1. MoRe3 in I4/mmm: PBEsol density of states within about 0.2 eV of the Fermi energy 0.793 states/eV per atom, mean Fermi velocity ⟨v_F⟩ 7.054 10⁵ m/s, energy per atom referenced to the Pmm2 structure -1.98 meV per atom
2. HfTi2NbN4 in Pmm2: PBEsol density of states within about 0.2 eV of the Fermi energy 0.382 states/eV per atom
3. LaNiO3 in Pm-3m, at 3 GPa: WC (remark: doubtful) density of states within about 0.2 eV of the Fermi energy 0.253 states/eV per atom
4. Si₂CGe in Cm: GFN1-xTB (tight binding) density of states within about 0.2 eV of the Fermi energy 0.050 states/eV per atom
5. nickel monosilicide in P6₃/mmc, starting prototype: wurtzite: PBE density of states within about 0.2 eV of the Fermi energy 0.500 states/eV per atom, mean Fermi velocity ⟨v_F⟩ 6.835 10⁵ m/s, energy per atom referenced to the P213 structure 382.8 meV per atom
6. ordered PdSe₀.₅Te₀.₅ in P-6m2, (11-20) biaxial strain, ε = +2%: LAK density of states within about 0.2 eV of the Fermi energy 0.499 states/eV per atom
7. Fe₂CoPd in P4/mmm: r²SCAN density of states within about 0.2 eV of the Fermi energy 0.396 states/eV per atom, mean Fermi velocity ⟨v_F⟩ 5.265 10⁵ m/s, spin polarization around the Fermi energy -40.42 %, largest single-site spin moment (m_max) 3.146 Bohr magnetons
8. LiMo₃S₆ in P-3m1, in the LiMo₃Se₆ lattice: vdW-DF-C09 density of states within about 0.2 eV of the Fermi energy 0.620 states/eV per atom